First-principles data

1. initially bare cubic TaN(100), then modified (added O: 7.8 per nm²), recoil ejection of O from the surface, kick along the outward normal to the O atom, which has 2 O-Ta bonds to the surface and is outermost, 0.77 nm² cell at 0 K, one trajectory after a recoil of 11.1 eV: r2SCAN molecular dynamics kinetic energy of the O along the normal (at 54.72 fs) 1.37 eV
2. β-Si₃N₄(0001) covered with NH₂ (6.0 nm⁻²) and NH (6.0 nm⁻²), band of the wag of NH2 bonded to Hf and Si (the highest in wavenumber of 3 such; one mode per cell) at the reacting site after the step N-HfCl3* + N2H4 → N-HfCl2(NHNH2)* + HCl (earlier: HfCl4 binds at N-H and loses Cl as HCl), 1.5 nm² cell: r2SCAN+rVV10 (remark: the product may have lower forms) share of the named motion in the band 73 %